formula & space group & system & method & remark & result \\
\hline
CdPbS$_{2}$ & C2/m & - & r2SCAN & doubtful: the cell and its end members may not have kept one structure & energy of mixing from PbS and CdS in the Fm-3m structure 24.81 meV/atom \\
Mo6SnSe8 & R-3 & neutral Se vacancy (3-fold site), 30-atom cell & PBEsol & - & density of states within about 0.4 eV of the Fermi level 0.518 states/eV per atom \\
Sc$_{2}$PdAu(110) & P4/mmm & film thickness 4.7 Å & PBEsol & - & surface energy 1.3 J/m² \\
Sn$_{3}$Si$_{2}$C & Cm & - & LDA & doubtful: it includes the strain energy of another functional's geometry & formation energy 0.4 eV per atom \\
Zr$_{5}$CuSb$_{3}$ & P6$_{3}$/mcm & gold dopant on a copper site, on 1 of 4 sublattice sites & BEEF-vdW & doubtful: it includes the strain energy of another functional's geometry & substitution energy -0.3 eV \\
Re8CrFeSi6 & I-42m & - & r2SCAN+SOC & - & net magnetic moment 0.2 μB per atom \\
palmierite-type Ba3Nb2O8 & R-3m & Lu substituting for Ba (6-fold site), 1 in 12 & HSE06 & doubtful & net spin moment of the cell 0.000 μB; largest spin moment on one atom 0.000 μB \\
TaCo(110) & Cmcm & film thickness 12.7 Å & HISS & doubtful: it includes the strain energy of another functional's geometry & surface energy 3.0 J/m² \\
Y$_{2}$Ni$_{3}$Cu & P6$_{3}$/mmc & neutral yttrium monovacancy, supercell of 36 atoms & HSE06 & - & density of states within about 0.4 eV of the Fermi level 0.382 states/eV per atom \\
MgInBr$_{3}$(010) & Pnma & film thickness 7.8 Å & HSE06 & - & ionization potential 6.8 eV \\
TaSe2 & P-6m2 & - & LDA & - & density of states within about 0.4 eV of the Fermi level 0.664 states/eV per atom \\
Mn2AlSi & I4/mmm & (100) surface, 5.6 Å film & r2SCAN+rVV10 & - & work function 4.4 eV \\
SeS & P2$_{1}$2$_{1}$2$_{1}$ & phosphorus dopant on a sulfur site (site 2 of 2), on 1 of 16 sublattice sites & r2SCAN+D3(BJ) & - & lattice constant a 6.789 Å; lattice constant b 7.354 Å; lattice constant c 8.459 Å; mean distance from the doped site to its 2 nearest neighbours 2.300 Å; change in volume per atom -0.175 % \\
Ru$_{2}$Sn$_{3}$Pb & Fmm2 & - & PBEsol & - & formation energy -0.1 eV per atom \\
In2Ga2Al3Sb7 & Imm2 & Zn substituting for Al (site 1 of 2), 1 in 6 & HSE06 & - & substitution energy 0.8 eV \\
Nb$_{4}$ZnSi(101) & P4/mcc & film thickness 7.8 Å & HSE06 & - & work function 4.0 eV \\
TiMo$_{3}$Ga$_{2}$C$_{2}$(11-20) & P3m1 & film thickness 4.5 Å & PBEsol & - & density of states within about 0.2 eV of the Fermi level 0.727 states/eV per atom \\
RaMgSbH & P3m1 & - & PET-MAD-S 1.6 (machine-learned potential) & - & volume 28 Å³ per atom \\
GeSi3 & I-42d & (110) surface, 7.8 Å film, hydrogen-capped & HSEsol+SOC & - & ionization potential 5.0 eV \\
MgHgSe$_{2}$ & Pmn2$_{1}$ & neutral selenium monovacancy (next to 3 Hg and 1 Mg), supercell of 32 atoms & HSE06 & - & calculated widest gap near the Fermi level 1.829 eV; calculated gap between filled and empty levels 1.829 eV \\
Sr$_{4}$PtAg & P4/mmm & neutral strontium monovacancy, supercell of 24 atoms & HSEsol & - & density of states within about 0.4 eV of the Fermi level 0.425 states/eV per atom \\
Pb3CdSSe3 & P1 & Ga substituting for Cd, 1 in 4 & PBEsol & - & substitution energy 0.7 eV \\
YHfPt4Ga2 & P-6m2 & (11-20) surface, 10.7 Å film & PBEsol & - & surface energy 1.7 J/m² \\
VNCl$_{4}$ & P-1 & carbon dopant on a nitrogen site, on 1 of 6 sublattice sites & r2SCAN+D3(BJ) & doubtful: differences from other cells or methods may come from unequal k-meshes, smearings or other settings & largest spin moment on one atom 0.538 μB \\